DFT results

* double perovskite NaLa₂RuO₆: r2SCAN shear modulus 55 GPa, Young's modulus 143 GPa
* K2NiF4-type Ca2SiO4 (I4/mmm): r2SCAN shear modulus 112 GPa, Young's modulus 275 GPa; vs lab value: Ca2SiO4 (phase not stated): Young's modulus = 140 GPa
* CoAl₇W₈O₃₂ (Cm): r²SCAN+U shear modulus 153 GPa, Young's modulus 384 GPa
* SrPbGeO₄ (P2₁2₁2₁): r2SCAN shear modulus 38 GPa, Young's modulus 95 GPa
* TiW15Ru48 (Fmm2): r2SCAN shear modulus 165 GPa, Young's modulus 424 GPa
* ordered Cd₀.₂Zn₀.₈Te₀.₈S₀.₂ (Imm2): r²SCAN+rVV10 shear modulus 24 GPa, Young's modulus 62 GPa
* Ca2LaRuO6 (Pc): r2SCAN shear modulus 63 GPa, Young's modulus 164 GPa
* TiSn₄O₁₀ (P-1): r2SCAN shear modulus 102 GPa, Young's modulus 264 GPa